Task: estimate the HSE06 result for the V_Ga–N_P center in GaP (charge -2, spin 1/2, about C1 symmetry, nucleus: P with 3 Ga at 2.34 to 2.37 Å, with the most spin) (remark: the isotropic part lacks core polarization).
Answer: smallest-magnitude principal value of the ³¹P hyperfine tensor 411 MHz, intermediate-magnitude principal value of the ³¹P hyperfine tensor 415 MHz and largest-magnitude principal value of the ³¹P hyperfine tensor 832 MHz

Task: estimate the HSE06 result for B on C's site next to P on Si's site in 4H-SiC (P63mc) (4H polytype, charge +1, spin 1/2, on the quasi-cubic site of C and the quasi-cubic site of Si, about C1 symmetry, nucleus: P with 3 C at 1.82 Å and 1 B at 1.87 Å, part of the defect, 1.87 Å from the atom with the most spin) (remark: the isotropic part lacks core polarization).
Answer: smallest-magnitude principal value of the ³¹P hyperfine tensor -41.4 MHz, intermediate-magnitude principal value of the ³¹P hyperfine tensor -43.4 MHz and largest-magnitude principal value of the ³¹P hyperfine tensor -46.4 MHz

Task: estimate the HSE06 result for the P_Si–P_Si center in HfSiO4 (No. 141) (charge +1, spin 1/2, about C1 symmetry, nucleus: P with 4 O at 1.54 Å, part of the defect, 3.47 Å from the atom with the most spin) (remark: this charge is never the stable one; the isotropic part lacks core polarization).
Answer: smallest-magnitude principal value of the ³¹P hyperfine tensor 0.28 MHz, intermediate-magnitude principal value of the ³¹P hyperfine tensor -1.68 MHz and largest-magnitude principal value of the ³¹P hyperfine tensor -2.15 MHz

Task: estimate the HSE06 result for In_P in InP (charge +1, spin 3/2, about Td symmetry, nucleus: P with 4 In at 2.54 to 2.56 Å, 4.24 Å from the atom with the most spin, mean of 12 alike) (remark: the isotropic part lacks core polarization).
Answer: smallest-magnitude principal value of the ³¹P hyperfine tensor 12.7 MHz, intermediate-magnitude principal value of the ³¹P hyperfine tensor 13.2 MHz and largest-magnitude principal value of the ³¹P hyperfine tensor 35.0 MHz